Ga2AlAs3 in P3m1, trigonal, -2.4% equibiaxial strain in (10-10); GFN1-xTB (tight binding); energy relative to the unstrained cell: 9.561 meV/atom; mean in-plane stress, positive in tension: -2.822 GPa
ordered Hf0.8Zr0.2Se2 in P-3m1, trigonal, -2.4% (0001) biaxial strain, out-of-plane dimension fixed; rev-vdW-DF2; energy relative to the unstrained cell: 13.56 meV/atom; mean in-plane stress, positive in tension: -3.591 GPa
ordered W0.25Mo0.75Se2 in P-6m2, hexagonal, +0.5% equibiaxial strain in (0001); DFT-LDA; energy relative to the unstrained cell: 0.594 meV/atom; mean in-plane stress, positive in tension: 1.172 GPa
MgHg3Zn4S8 in Pm, monoclinic, ε = +2.25% along [100], all other strain components zero; SevenNet-0 (machine-learned potential); energy relative to the unstrained cell: 2.971 meV/atom; uniaxial stress, positive in tension: 1.811 GPa
Sc2GeSiO7 in Cm, monoclinic, +2.4% equibiaxial strain in (010); rigid-ion Morse (force field); energy relative to the unstrained cell: 9.204 meV/atom; mean in-plane stress, positive in tension: 5.022 GPa
Tl-2201 in I4/mmm, tetragonal, +3% (100) biaxial strain, out-of-plane dimension fixed; PET-OMAD-S (machine-learned potential); energy relative to the unstrained cell: 14.91 meV/atom; mean in-plane stress, positive in tension: 4.764 GPa
Zr3GeO8 in I-42m, tetragonal, +1.6% equibiaxial strain in (001); DFT-LDA; energy relative to the unstrained cell: 8.592 meV/atom; mean in-plane stress, positive in tension: 8.041 GPa
Hf2ZrNbO8 in Pmm2, -0.75% biaxial strain in the (001) plane; SevenNet-l3i5 (machine-learned potential); energy relative to the unstrained cell: 2.129 meV/atom; mean in-plane stress, positive in tension: -3.982 GPa
lead(II) oxide, two-dimensional structure, both in-plane lattice constants changed by +0.75%; DFT (PBEsol); energy relative to the unstrained cell: 0.782 meV/atom; mean in-plane stress, positive in tension: 0.413 N/m
NaCl-type cerium monotelluride, -1.5% equibiaxial strain in (001); CHGNet 0.3.0 (machine-learned potential); energy relative to the unstrained cell: 6.243 meV/atom; mean in-plane stress, positive in tension: -2.336 GPa
LiBaB3S6 in Cc, +2% biaxial strain in the (001) plane; DFT (PBE); energy relative to the unstrained cell: 2.517 meV/atom; mean in-plane stress, positive in tension: 0.906 GPa
ordered Ge0.125Si0.875 in Pm, monoclinic, ε_[001] = +1.2%, uniaxial; PET-MAD-S 1.6 (machine-learned potential); energy relative to the unstrained cell: 1.331 meV/atom; uniaxial stress, positive in tension: 1.714 GPa
HfZr2Nb2N5 in R3m, rhombohedral, -1.6% equibiaxial strain in (0001); MACE-MPA-0 (machine-learned potential); energy relative to the unstrained cell: 6.625 meV/atom; mean in-plane stress, positive in tension: -5.755 GPa
Ga3AlN4 in P-43m, +2% biaxial strain in the (110) plane; DFT-LDA; energy relative to the unstrained cell: 11.49 meV/atom; mean in-plane stress, positive in tension: 8.422 GPa
germanium selenide, two-dimensional structure, both in-plane lattice constants changed by +3%; DFT (PBE); energy relative to the unstrained cell: 10.38 meV/atom; mean in-plane stress, positive in tension: 1.168 N/m
TaNb2CN2 in Imm2, orthorhombic, +2% equibiaxial strain in (010); PET-OMat-S (machine-learned potential); energy relative to the unstrained cell: 16.23 meV/atom; mean in-plane stress, positive in tension: 10.52 GPa
InGaAlSb3 in P3m1, trigonal, -3.6% (0001) biaxial strain, out-of-plane dimension fixed; DFT (PBEsol); energy relative to the unstrained cell: 33.98 meV/atom; mean in-plane stress, positive in tension: -5.096 GPa
rock-salt terbium nitride, ε_[111] = +1.6%, uniaxial; PET-OMat-S (machine-learned potential); energy relative to the unstrained cell: 3.495 meV/atom; uniaxial stress, positive in tension: 4.580 GPa
PtNi3GeSi3 in Pm, +4.5% biaxial strain in the (010) plane; PET-MAD-S 1.6 (machine-learned potential); energy relative to the unstrained cell: 26.26 meV/atom; mean in-plane stress, positive in tension: 6.945 GPa
ThFe4Al8 in I4/mmm, +0.75% uniaxial strain along [110]; MACE-MPA-0 (machine-learned potential); energy relative to the unstrained cell: 0.418 meV/atom; uniaxial stress, positive in tension: 1.193 GPa
VZn3 in Pm-3m, cubic, -3% equibiaxial strain in (001); SevenNet-0 (machine-learned potential); energy relative to the unstrained cell: 10.29 meV/atom; mean in-plane stress, positive in tension: -4.214 GPa
CdZn3Te4 in Amm2, +0.8% uniaxial strain along [001]; AM05; energy relative to the unstrained cell: 0.228 meV/atom; uniaxial stress, positive in tension: 0.311 GPa
MgCd3S4 in R3m, +2.4% uniaxial strain along [0001]; DFT (PBEsol); energy relative to the unstrained cell: 2.846 meV/atom; uniaxial stress, positive in tension: 1.709 GPa
Ge3As4 in I-43d, cubic, +1.6% equibiaxial strain in (001); DFT (PBEsol); energy relative to the unstrained cell: -0.061 meV/atom; mean in-plane stress, positive in tension: 0.018 GPa
collinsite (Ca2MgH4P2O10), +2% equibiaxial strain in (001); MACE-MPA-0 (machine-learned potential); energy relative to the unstrained cell: 3.864 meV/atom; mean in-plane stress, positive in tension: 2.874 GPa
SnSi3CGe3 in Cm, monoclinic, +3% equibiaxial strain in (001); GFN1-xTB (tight binding); energy relative to the unstrained cell: 14.91 meV/atom; mean in-plane stress, positive in tension: 3.834 GPa
In3GaAl2N6 in Cm, monoclinic, ε_[100] = -1%, uniaxial; DFT (PBEsol); energy relative to the unstrained cell: 0.897 meV/atom; uniaxial stress, positive in tension: -2.021 GPa
ordered Sc0.8In0.2N in R-3m, rhombohedral, +1.6% (0001) biaxial strain, out-of-plane dimension fixed; DFT (PBEsol); energy relative to the unstrained cell: 9.197 meV/atom; mean in-plane stress, positive in tension: 7.860 GPa
NbMoN2 in P-3m1, -1% biaxial strain in the (0001) plane; PET-MAD-S 1.6 (machine-learned potential); energy relative to the unstrained cell: 3.345 meV/atom; mean in-plane stress, positive in tension: -5.274 GPa
ZrS2 in P-3m1, -0.75% biaxial strain in the (0001) plane; DFT-LDA (remark: doubtful: it includes the strain energy of another functional's geometry); energy relative to the unstrained cell: -2.248 meV/atom
Li2TaNbO6 in R-3, rhombohedral, -1.2% equibiaxial strain in (0001); DFT (PBEsol); energy relative to the unstrained cell: 2.709 meV/atom; mean in-plane stress, positive in tension: -3.047 GPa
In4PAs2Sb in Amm2, orthorhombic, ε = +1.6% along [010], all other strain components zero; DFT (r2SCAN); energy relative to the unstrained cell: 2.266 meV/atom; uniaxial stress, positive in tension: 1.520 GPa